Computed values

| formula | space group | system | method | remark | surface energy [J/m²] |
|---|---|---|---|---|---|
| orthorhombic K3Na2I5(100) slab | Immm | film thickness 9.5 Å | r²SCAN+SOC | doubtful: it includes the strain energy of another functional's geometry | 0.2 |
| IrGe4 | Ccce | (001) surface, 11.4 Å film | DFT-PBEsol | - | 1.3 |
| Sc2C | P-3m1 | (10-10) surface, 14.2 Å film | MS-PBEl | doubtful: it includes the strain energy of another functional's geometry | 1.6 |
| Zr5Cu2Al | I4/mmm | (100) surface, 8.6 Å film | PET-MAD-S 1.6 (machine-learned potential) | - | 1.8 |